First-principles data

We ran RPBE ΔSCF on r2SCAN+rVV10 geometries on a surface Ru atom (bonded to 6 Al and 4 Ru, and to Cl of the adsorbate; 0.1 Å above the adsorbate-free surface's top heavy atom) beside reacted HCl (split into Cl (on Al and Ru) and H (on Ru)) on clean RuAl(110) slab (coverage 1.00 per nm²) (remark: its lab check passed, but had no case like this; other products may be lower) and found that its core-level Ru 3d5/2 binding-energy shift (relative to the substrate's own line) is -0.01 eV.